Task: estimate the vdW-DF-C09 result for tetragonal BiPb2Sr [P4/mmm, no. 123] (under biaxial strain of +1.6% in the (110) plane, other dimensions fixed) (remark: doubtful: the differences between the cells may be largely numerical noise or rounding).
Answer: lowest optical phonon frequency at Γ (imaginary shown as negative) 38.79 cm^-1

Task: estimate the r²SCAN result for cubic AlCu4Pt [F-43m, no. 216].
Answer: D_calc 10.46 g cm⁻³, mean nearest-neighbour distance 2.508 Å, a-axis length 6.711 Å and ⟨dNN⟩ (Al site, 16-fold coordination) 2.813 Å